Computed values

At the r2SCAN meta-GGA level, the (110) surface of MnFe4Al3 [P4/mmm] (6.0 Å film) (remark: doubtful) shows a surface energy of 1.83 J/m2.

At the HSE06 hybrid DFT level, monoclinic K2SrZn2S4(010) [C2/m, monoclinic] (8.0 Å slab) shows a surface energy of 0.55 J/m2.